A K-for-Ga substitution (K_{Ga}) in β-Ga2O3 (C2/m, No. 12) (charge -1, spin 1/2, on the Ga site with 6 O at a mean 2.00 Å, about C1 symmetry, nucleus: K with 7 O at 2.29 to 2.99 Å, part of the defect, 2.35 Å from the atom with the most spin) was studied in HSE06 (remark: this charge is never the stable one; the isotropic part lacks core polarization), where its smallest-magnitude principal value of the ³⁹K hyperfine tensor equals 4.10 MHz, its ³⁹K hyperfine tensor eigenvalue middle in magnitude equals 4.13 MHz and its ³⁹K hyperfine tensor eigenvalue largest in magnitude equals 18.7 MHz.